Simulation summary

H-terminated 4H-SiC(0001) (one H per surface Si), Cl atom (in ClF, which has no bond to the surface; bonded to F) of reacted ClF3 (split into ClF (with no bond to the surface) and 2 × F (on Si)), coverage 1.02 per nm² by r²SCAN+rVV10 (remark: other products may be lower) => bond distance R(Cl–F) 1.69 Å, z − z(top heavy atom of the adsorbate-free surface) 3.2 Å